r2SCAN+rVV10 run on brannerite-type MgV2O6 in C2/m finished: shear modulus = 53 GPa, Young's modulus = 133 GPa
r²SCAN run on Ba4Zn3Al in Pmm2 finished: shear modulus = 11 GPa, Young's modulus = 28 GPa
r²SCAN run on monoclinic CoIr2Te6 (cobalt iridium telluride) in C2/m, #12 finished: shear modulus = 50 GPa, Young's modulus = 125 GPa
r2SCAN+rVV10 run on MgS in F-43m finished: shear modulus = 21 GPa, Young's modulus = 56 GPa
r²SCAN run on tetragonal Pt5GaSi (platinum gallium silicide) in P4/mmm, #123 finished: shear modulus = 83 GPa, Young's modulus = 222 GPa
r²SCAN run on tetragonal Ag3SbS4 in I-42m, #121 finished: shear modulus = 12 GPa, Young's modulus = 33 GPa
r2SCAN+rVV10 run on monoclinic Sr-Cd-In compound Sr2CdIn3 in Cm, #8 finished: shear modulus = 28 GPa, Young's modulus = 69 GPa
r2SCAN+rVV10 run on cubic Hg7Cd24RuTe32 (mercury cadmium ruthenium telluride) in P-43m, #215 finished: shear modulus = 13 GPa, Young's modulus = 37 GPa
r²SCAN run on tetragonal GaCrTeO6 in P42nm, #102 finished: shear modulus = 117 GPa, Young's modulus = 298 GPa
r²SCAN run on cubic Li-Ir-Ga compound Li2IrGa in F-43m, #216 finished: shear modulus = 45 GPa, Young's modulus = 119 GPa
r2SCAN+rVV10 run on orthorhombic MnNiSi finished: shear modulus = 91 GPa, Young's modulus = 231 GPa
r²SCAN run on orthorhombic Cr-Pt compound CrPt2 in Cmmm, #65 finished: shear modulus = 108 GPa, Young's modulus = 279 GPa